Calculated properties

tetragonal Pt5SiAs (P4/mmm)
functional: r2SCAN meta-GGA
C11: 282 GPa
C12: 219 GPa
C13: 169 GPa
C33: 266 GPa
C44: 0.4 GPa
C66: 114 GPa

orthorhombic Ga2Zn3Ag7 (Fmmm)
functional: r2SCAN meta-GGA
enthalpy of formation: 0.01 eV/atom

Np2PuS6 (Immm)
functional: r2SCAN meta-GGA
me* along a: 1.9 m₀

orthorhombic ordered Hf1.5Ti1.5In (Pmmm)
functional: r2SCAN meta-GGA
5d-projected electron count per Hf site in the occupied bands: 3.1
centre of gravity of the occupied Hf 5d states with respect to the Fermi energy: -1.65 eV
3d-projected electron count per Ti site in the occupied bands: 2.8
centre of gravity of the occupied Ti 3d states with respect to the Fermi energy: -1.25 eV
5s-projected electron count per In site in the occupied bands: 1.1
centre of gravity of the occupied In 5s states with respect to the Fermi energy: -6.51 eV